{"formula": "Li2AgBiCl6", "sg": "R3", "xc": "r²SCAN", "computed energy band gap [eV]": 3.41}
{"formula": "CdGeO6Te", "sg": "P312", "xc": "HSE06", "formation energy from the elements [eV/atom]": -1.31}
{"formula": "C4N4PbS4Sr", "sg": "C2", "xc": "DD-r2SCANH", "computed Eg^dir [eV]": 4.960}
{"formula": "CuMoNbZr", "sg": "F-43m", "case": "on the lattice of ZrNbMoIr", "xc": "GGA-PBEsol", "computed energy band gap [eV]": 0.00}
{"formula": "Pb2SeSnTe3Zn", "sg": "Pm", "xc": "GGA-PBEsol", "formation energy from the elements [eV/atom]": -0.32}
{"formula": "Na2SrPbCl6", "sg": "R3", "xc": "r²SCAN", "computed Eg^dir [eV]": 4.788}
{"formula": "Ag2Cl6CsY", "sg": "R-3", "xc": "evGW@r2SCAN", "computed energy band gap [eV]": 6.46}
{"formula": "HfMoN2Zr", "sg": "R3m", "xc": "r²SCAN", "ab-plane electron-phonon resistivity at room temperature [micro-ohm cm]": 66.48, "c-axis ρe-ph at room temperature [micro-ohm cm]": 45.93, "λep": 1.065, "electronic MFP λe (T = 300 K) [nm]": 2.319}
{"formula": "Au2Ca2PSb", "sg": "P3m1", "case": "at 2 GPa", "xc": "HSEsol+SOC", "density of electronic states g(E) within roughly 0.2 eV on either side of the Fermi level [states/eV per atom]": 0.023}
{"formula": "chalcopyrite As2GeMg", "case": "at 1.5 GPa", "xc": "HSE06", "computed energy band gap [eV]": 1.65}
{"formula": "CGaHfTa", "sg": "P-3m1", "case": "-0.5% biaxial strain in the (11-20) plane", "xc": "PET-MAD-S 1.6 (machine-learned potential)", "volume per atom [Å³ per atom]": 15.1}
{"formula": "AgPt2Zr", "sg": "P4/mmm", "xc": "PET-OMat-S (machine-learned potential)", "compression modulus [GPa]": 163}